Calculated properties

ordered AlP0.5As0.5 in Cm, tellurium on the arsenic site (Te_As) (site 2 of 2), sublattice concentration 1/12 | PBE+D3(BJ) (remark: doubtful: it includes the strain energy of another functional's geometry) | energy of substitution: 1.1 eV